Calculated properties

Compound & Space group & System & Theory & Drude plasma energy ħω_p [eV] \\
\hline
hexagonal As1 Ca1 & P6$_3$/mmc & - & r2SCAN+rVV10, from the optical spectrum & 4.95 \\
hexagonal ordered Cs$_{0.5}$K$_{0.5}$Au & P$\bar{6}$m2 & - & r2SCAN+rVV10, from the optical spectrum & 2.94 \\
cubic Ge1 Li1 Tl1 & F$\bar{4}$3m & - & r2SCAN, from the optical spectrum & 2.83 \\
tetragonal Ca1 Cd1 In4 Sn2 & P4/mmm & - & r2SCAN, from the optical spectrum & 6.43 \\
monoclinic S4 Y1 Zr2 & C2/m & - & r2SCAN, from the optical spectrum & 4.53 \\
orthorhombic Ga1 Pt1 Sr1 & Pnma & - & r2SCAN, from the optical spectrum & 3.72 \\
orthorhombic Li1 Sc3 Zn8 & Pmmm & wavelength: 633, thickness: 10 & r2SCAN+rVV10, from the optical spectrum & 4.20 \\
PtAu3Al8 & Pm-3m & - & r2SCAN, from the optical spectrum & 7.45 \\
hexagonal Au4 Cs1 Th1 & P6/mmm & wavelength: 633, thickness: 10 & r2SCAN, from the optical spectrum & 4.35 \\
tetragonal Pd1 Pt1 Sc2 & P4/mmm & - & r2SCAN, from the optical spectrum & 6.67 \\
monoclinic Lu5 Pt1 Te4 & C2/m & - & r2SCAN+rVV10, from the optical spectrum & 2.34 \\
tetragonal Cu1 Na1 Te2 & P4/nmm & - & r2SCAN+rVV10, from the optical spectrum & 5.35 \\
hexagonal Al1 B4 Sc1 & P6/mmm & - & r2SCAN, from the optical spectrum & 5.90 \\
trigonal Sb2 Sn1 & P$\bar{3}$m1 & wavelength: 300, thickness: 10 & PBEsol, from the optical spectrum & 9.99 \\
hexagonal Ca1 Ga2 Si2 Sr1 & P$\bar{6}$m2 & - & r2SCAN, from the optical spectrum & 3.61 \\
rhombohedral Mo1 S2 Se2 & R$\bar{3}$ & - & r2SCAN, from the optical spectrum & 1.61 \\
trigonal C8 Nb8 Ti1 & P$\bar{3}$1m & wavelength: 633, thickness: 10 & PBEsol, from the optical spectrum & 2.92 \\
CsCl-type CaTl & Pm$\bar{3}$m & wavelength: 555, thickness: 10 & PBEsol, from the optical spectrum & 6.43 \\
Ta2WSi6 & C222 & - & r2SCAN, from the optical spectrum & 2.89 \\
trigonal Ag1 I2 Y2 & P$\bar{3}$m1 & wavelength: 1550, thickness: 10 & PBE, from the optical spectrum & 2.19 \\
orthorhombic Au1 Ca1 In2 & Cmcm & - & r2SCAN+rVV10, from the optical spectrum & 4.60 \\
hexagonal Al1 C2 Sc2 Ta1 & P6$_3$/mmc & - & r2SCAN, from the optical spectrum & 4.72 \\
monoclinic Br1 C1 Sc1 & C2/m & - & r2SCAN+rVV10, from the optical spectrum & 3.73 \\
tetragonal Mg3 Ni1 Pd2 Sn3 & I$\bar{4}$m2 & - & r2SCAN, from the optical spectrum & 6.48 \\
Li12Zn3Al3Sn2 & R3m & - & r2SCAN, from the optical spectrum & 5.14 \\
L10 PdCd & - & - & r2SCAN, from the optical spectrum & 7.18 \\
tetragonal Ir4 Mg1 Rh4 & I4/mmm & wavelength: 633, thickness: 10 & PBEsol, from the optical spectrum & 4.48 \\
ThCr2Si2-type LuIr$_2$Si$_2$ & I4/mmm & - & r2SCAN, from the optical spectrum & 4.59 \\
tetragonal Ac1 Bi1 Te1 & I4/mmm & - & r2SCAN, from the optical spectrum & 4.53 \\
CaTlIn & P63mc & - & r2SCAN, from the optical spectrum & 2.25 \\
cubic Hf1 Re2 Si1 & Fm$\bar{3}$m & - & r2SCAN, from the optical spectrum & 6.10 \\
tetragonal Ni2 Si2 Zr1 & I4/mmm & - & r2SCAN, from the optical spectrum & 5.33 \\